Calculated properties

Task: estimate the r2SCAN result for Ti on the Si site at the Σ11 (113)[1-10] symmetric tilt grain boundary in fluorite NiSi$_{2}$ (areal solute density 1/0.72 nm⁻²) (remark: not checked against measurements).
Answer: segregation energy at the most stable site, relative to a substitutional site in bulk NiSi$_{2}$ (negative = favorable segregation) -1.32 eV